First-principles data

Crystal  Space group  Case  Functional  Result
MgO2Zn  P3m1  Al replacing Mg, at the defect's most favorable μ limit  r²SCAN with HSE06 band edges  formation energy (charge +1, Fermi level at VBM) -2.70 eV; formation energy (charge 0, Fermi level at VBM) 0.76 eV
Cu2GeSe1.467S1.533  Imm2  random mixed crystal  DFT-r2SCAN  heat of mixing 7.6 meV per atom; solid-solution interaction parameter W 0.061 eV per shared site; mass density 5.09 g/cc; volume in excess of the Vegard's law prediction -0.1 %